[r2SCAN meta-GGA] r-TiAl2(0 0 1) surface, 6.0-Å-thick slab: surface formation energy = 1.72 J m-2